Sc2HfAlC (space group P4/mmm, no. 123)
functional: DFT-PBEsol
enthalpy of formation: -0.6 eV/atom

Sc2O (space group P6_3mc, no. 186)
functional: MS-PBEl
enthalpy of formation: -1.9 eV/atom

CaBiS2Br (space group C2/m, no. 12)
functional: DFT-r2SCAN
enthalpy of formation: -1.5 eV/atom

BaSrAuGa (space group R3m, no. 160)
functional: PET-MAD-S 1.6 (machine-learned potential)
enthalpy of formation: -0.6 eV/atom

Rb2SrCd2S4 (space group C2/m, no. 12)
functional: SG4
enthalpy of formation: -1.1 eV/atom

W3VC4 (space group Pmm2, no. 25)
functional: PET-OMat-S (machine-learned potential)
enthalpy of formation: -0.2 eV/atom

Rh3CuAl4 (space group P4/mmm)
functional: rev-vdW-DF2
enthalpy of formation: -0.9 eV/atom

RuRh2 (space group Immm, no. 71)
functional: SCAN+rVV10
enthalpy of formation: 0.0 eV/atom

BaNb2O6 (space group C2/m, no. 12)
functional: MACE-MPA-0+D3(BJ) (machine-learned potential)
enthalpy of formation: -2.9 eV/atom

Tl2HSI (space group P4mm, no. 99)
functional: RPA@r2SCAN
enthalpy of formation: -0.5 eV/atom

MoNi3 (space group P6_3/mmc, no. 194)
functional: BEEF-vdW
enthalpy of formation: 0.0 eV/atom

ordered NaSn0.5Ge0.5Cl3 (space group R3, no. 146)
functional: PET-MAD-S 1.6 (machine-learned potential)
enthalpy of formation: -1.5 eV/atom

Mg5OSe4 (space group Immm, no. 71)
functional: MACE-MPA-0 (machine-learned potential)
enthalpy of formation: -1.4 eV/atom

ZrIr2In (space group I4/mmm)
functional: r2SCAN+SOC
enthalpy of formation: -0.7 eV/atom

ordered Zr0.5Ti1.5N (space group Amm2, no. 38)
functional: DFT-HSE06
enthalpy of formation: -1.4 eV/atom

CuGaGe (space group F-43m, no. 216)
functional: OFR2
enthalpy of formation: 0.0 eV/atom